Computed values

Q: What does optB88-vdW give for the (100) surface of TiTa2Si2 (P4/mbm) (13.2 Å film)?
A: The density of states within about 0.2 eV of the Fermi level is 0.618 states/eV per atom.

Task: estimate the HSE06 result for a (100) film of HfGe2BiO8 (about 10 Å thick).
Answer: density of states within about 0.2 eV of the Fermi level 0.159 states/eV per atom

Task: estimate the HISS result for the (101̄0) face of MgCu₂ (P6₃/mmc, no. 194) (8.5-Å-thick slab).
Answer: density of states within about 0.2 eV of the Fermi level 0.294 states/eV per atom

Task: estimate the PBEsol result for the (001) face of CaIr₄Si₂ (P4₂/mnm, no. 136) (3.8-Å-thick slab).
Answer: density of states within about 0.2 eV of the Fermi level 0.788 states/eV per atom

Task: estimate the PBEsol result for the (110) face of Nb₅Ir₄Pd (P4/mmm, no. 123) (4.0-Å-thick slab).
Answer: density of states within about 0.2 eV of the Fermi level 1.117 states/eV per atom

Task: estimate the v2-sregTM result for the (10-10) surface of In2GaAs2Sb (P-3m1) (6.8 Å film) (remark: doubtful).
Answer: density of states within about 0.2 eV of the Fermi level 0.408 states/eV per atom

Task: estimate the PBEsol result for the (110) surface of Ni4CuAl3 (P4/mmm) (10.2 Å film).
Answer: density of states within about 0.2 eV of the Fermi level 0.542 states/eV per atom

Q: What does r²SCAN give for the (010) face of PdCu₅Zn₆ (Cmmm, no. 65) (17.2-Å-thick slab)?
A: The density of states within about 0.2 eV of the Fermi level is 0.304 states/eV per atom.

Task: estimate the PBEsol result for the (110) surface of Sr4RhAg2 (C2/m) (13.2 Å film).
Answer: density of states within about 0.2 eV of the Fermi level 0.677 states/eV per atom

Q: What does r²SCAN give for the (010) face of Pt₅PdGe₂Si (Amm2, no. 38) (17.1-Å-thick slab)?
A: The density of states within about 0.2 eV of the Fermi level is 0.270 states/eV per atom.

Task: estimate the r2SCAN+rVV10 result for the (010) face of La₃Ni₄Si₂ (C2/m, no. 12) (8.0-Å-thick slab).
Answer: density of states within about 0.2 eV of the Fermi level 0.829 states/eV per atom

Q: What does r²SCAN give for the (100) face of Ca₄LaSe₅ (I4/mmm, no. 139) (8.3-Å-thick slab) (remark: doubtful)?
A: The density of states within about 0.2 eV of the Fermi level is 0.294 states/eV per atom.

Task: estimate the PBEsol result for the (110) face of AuGeP₂ (I4̄2d, no. 122) (5.9-Å-thick slab).
Answer: density of states within about 0.2 eV of the Fermi level 0.620 states/eV per atom

Task: estimate the HSE03 result for V₈Cr (I4/mmm, no. 139).
Answer: density of states within about 0.2 eV of the Fermi level 1.310 states/eV per atom

Q: What does r²SCAN give for the (112̄0) face of V₄AlC₂P (P6̄m2, no. 187) (4.4-Å-thick slab)?
A: The density of states within about 0.2 eV of the Fermi level is 0.594 states/eV per atom.

Task: estimate the r2SCAN+SOC result for the (112̄0) face of SrYZn₂Ga₂ (P3̄m1, no. 164) (8.9-Å-thick slab).
Answer: density of states within about 0.2 eV of the Fermi level 0.570 states/eV per atom

Q: What does LDA give for Mn₂Ga₂Sn (P3̄m1, no. 164)?
A: The density of states within about 0.2 eV of the Fermi level is 0.600 states/eV per atom, the spin polarisation near the Fermi level is 18.73 % and the largest spin moment on one atom is 2.017 μB.

Q: What does r²SCAN give for Ni₅Ge (Cmmm, no. 65)?
A: The density of states within about 0.2 eV of the Fermi level is 0.862 states/eV per atom, the spin polarisation near the Fermi level is -55.19 % and the largest spin moment on one atom is 0.458 μB.

Task: estimate the PBEsol result for the (110) face of FeCoPt₄Ni₄ (P4mm, no. 99) (3.8-Å-thick slab).
Answer: density of states within about 0.2 eV of the Fermi level 1.323 states/eV per atom and largest spin moment on one atom 3.123 μB

Q: What does r²SCAN give for the (001) surface of Ta2Cr (I4/mmm) (14.5 Å film)?
A: The density of states within about 0.2 eV of the Fermi level is 0.814 states/eV per atom.

Q: What does BEEF-vdW give for the (001) face of La₂Rh₂Zn (C2/c, no. 15) (11.5-Å-thick slab)?
A: The density of states within about 0.2 eV of the Fermi level is 0.676 states/eV per atom.

Q: What does PBEsol give for the (110) surface of MgRuIn2 (Cmcm) (9.7 Å film)?
A: The density of states within about 0.2 eV of the Fermi level is 0.698 states/eV per atom.

Q: What does SCAN+rVV10 give for ZrPdAg (P6₃/mmc, no. 194)?
A: The density of states within about 0.2 eV of the Fermi level is 0.657 states/eV per atom.

Q: What does PBEsol give for the (112̄0) face of tin ditelluride (P3̄m1, no. 164) (10.7-Å-thick slab)?
A: The density of states within about 0.2 eV of the Fermi level is 0.631 states/eV per atom.